First-principles data

HSE06 gives Ge2SSe (Pm) (remark: doubtful: it includes the strain energy of another functional's geometry) an E_mix (ref. GeS and GeSe, both R3m) of 2.975 meV atom⁻¹.